Calculated properties

ordered Cd0.75Zn0.25O (P-43m) | HSE06 | cell volume per atom: 15 A^3/atom
NbHf2Ge (P4/mmm) | PBEsol | ρ(300 K): 30 μΩ-cm
NiPtCo (Imm2) | HSE06 | E_form: -0.4 eV per atom
Sc3NiCu2 (Cmmm), at 4 GPa | r2SCAN | cell volume per atom: 16 A^3/atom
Co4ZrMg (F-43m) | AM05 | mean density of states in a window of roughly ±0.2 eV centred on E_F: 1.322 states/eV per atom | spin polarisation near the Fermi level: -49.80 % | maximum site-projected spin moment: 0.845 μ_B
Al2PtRu (P4/mmm) | HSE06 | cell volume per atom: 13 A^3/atom
Ga4InAgTe4Se4 (P-42m) | optB88-vdW | E_form: -0.4 eV per atom
Y3SbS2 (Immm) | r2SCAN (remark: without LO-TO splitting) | top zone-centre optical mode: 267 cm⁻¹
Sc3HfZr2Ni6 (C2/m), +2% biaxial strain in the (001) plane | r2SCAN (remark: without LO-TO splitting) | top zone-centre optical mode: 237 cm⁻¹
In4PTe3 (Pm-3m) | SCAN | E_form: -0.2 eV per atom
Sc4As3Se (Cmmm), cell parameters taken from Sc4Sb3Se | HSE06 | calculated bandgap: 0.0 eV
ordered Zr0.5Hf0.5Ru (Fm-3m) | AM05 | mean density of states in a window of roughly ±0.2 eV centred on E_F: 0.227 states/eV per atom | average Fermi velocity: 4.580 10⁵ m/s
GaBNAs (P-6m2), under biaxial strain of -0.5% in the (0001) plane | GW (G₀W₀@r²SCAN) | calculated smallest direct gap: 0.592 eV
ordered LiIn0.5Al0.5Se0.5S1.5 (P1) | r²SCAN+D4 (remark: doubtful: it includes the strain energy of another functional's geometry) | E_form: -1.3 eV per atom
KI2 (P-1) | r2SCAN | calculated bandgap: 2.0 eV
SnHgLi2SSe3 (Cm) | v2-sregTM | average electron effective mass: 0.17 m_0